DFT results

compound  symmetry  system  theory  E_form [eV per atom]  observed
Sn₃Zr₄ZnTe₄  P-42m, No. 111  -  DFT (r2SCAN)  -0.8  -
InCuTe₂  P2₁2₁2₁, No. 19  -  r²SCAN+rVV10  -0.3  InCuTe2 (I-42d): formation enthalpy = -107.1 kJ/mol
SnZnCu₂TeSe₃  Cm, No. 8  -  r²SCAN+rVV10  -0.4  -
Hg₃Ge₁₇  Fd-3m, No. 227  -  r²SCAN+rVV10  0.0  -
CoLiP  P4/nmm, No. 129  -  DFT (r2SCAN)  -0.7  -
inverse perovskite AuRb₃O  -  -  DFT (r2SCAN)  -0.8  -
Ge₄V₂O₁₃  C2, No. 5  -  r²SCAN+U  -2.0  -
AuMo₄N₂  P6₃/mmc, No. 194  -  DFT (r2SCAN)  -0.2  -
Pt₁₉Ti₁₃N₆  Pm-3m, No. 221  -  DFT (r2SCAN)  -1.1  -
Pt₂₄Co₇Si  Pm-3m, No. 221  -  DFT (r2SCAN)  -0.2  -
PbO₂  P2/m, No. 10  -  DFT (r2SCAN)  -0.9  PbO2 (tetragonal, P42/mnm): formation enthalpy = -277.4 kJ/mol (298 K)
W₆ThLa₃O₂₄  P-1, No. 2  -  hybrid DFT (HSE06)  -2.7  -
Sc₈CaSiS₁₀  P1, No. 1  -  DFT (r2SCAN)  -2.1  -
ZrAs₃  P2₁/m, No. 11  no spin  r²SCAN+D4  -0.7  -
Hf₂InLiS₆  I4₁/amd, No. 141  -  r²SCAN+rVV10  -1.5  -
Rb9Sc8O16  P-6m2  -  r²SCAN+rVV10  -2.9  -
pyrite-type RuS₂  -  -  rev-vdW-DF2  -0.7  formation enthalpy = -47.7 kcal/mol, or -0.689 eV/atom (laurite)
half-Heusler LiGaSn  F-43m  -  DFT (r2SCAN)  -0.2  -
Sc₄Ba₃O₉  R-3, No. 148  -  DFT (r2SCAN)  -3.5  -
MoV₇Mg₃₂O₄₀  P2/m, No. 10  -  r²SCAN+U  -2.8  -
Ta₂CSe  P-3m1, No. 164  -  DFT (r2SCAN)  -0.8  -
MoNbC  P3m1, No. 156  -  DFT (r2SCAN)  -0.4  -
Mo₃₅TaN₁₉  Cm, No. 8  -  DFT (r2SCAN)  -0.4  -
Ba₄NaSiS₄  I-4, No. 82  -  DFT (r2SCAN)  -1.9  -